First-principles data

Formula & Method & Result \\
\hline
bilayer with W$_{0.5}$Mo$_{0.5}$S$_2$ on top of WSe$_2$ & r2SCAN+rVV10 with HSE06 band edges & conduction band offset ΔE$_c$ (positive if lower in WSe$_2$) -0.481 eV \\
bilayer with TiNBr on top of MoSeS & r2SCAN+rVV10 with HSE06 band edges & conduction band offset ΔE$_c$ (positive if lower in MoSeS) -0.981 eV \\
bilayer with PtSeS on top of MoSeTe & r2SCAN+rVV10 with HSE06 band edges & conduction band offset ΔE$_c$ (positive if lower in MoSeTe) -1.001 eV \\
bilayer with W$_{0.5}$Mo$_{0.5}$S$_2$ on top of HfSSe & r2SCAN+rVV10 with HSE06 band edges & conduction band offset ΔE$_c$ (positive if lower in HfSSe) 0.767 eV \\
bilayer with GaS on top of SiH & r2SCAN+rVV10 with HSE06 band edges & conduction band offset ΔE$_c$ (positive if lower in SiH) -0.872 eV \\
bilayer with GaSe on top of HfNBr & r2SCAN+rVV10 with HSE06 band edges & conduction band offset ΔE$_c$ (positive if lower in HfNBr) 0.671 eV \\